formula	symmetry	functional	result
C4H12CdI2N4O4	Fdd2	MACE-MPA-0+D3(BJ) (machine-learned potential)	ΔE_f -0.69 eV per atom
Sr2SbI	R-3m	DFT (r2SCAN)	C13 14.53 GPa; C33 33.52 GPa; C44 14.16 GPa; Poisson's ratio (Hill) 0.248; polycrystalline P-wave velocity 3.153 km/s; S-wave velocity of the polycrystalline material 1.826 km/s